Task: estimate the r2SCAN+rVV10 result for Hg9Zn11Se16S4 (I-4, tetragonal).
Answer: magnetization M 0.00 Bohr magnetons per atom

Q: What does r2SCAN+rVV10 give for MgSc2HfTe6 (P-31c, trigonal)?
A: The magnetization M is 0.00 Bohr magnetons per atom.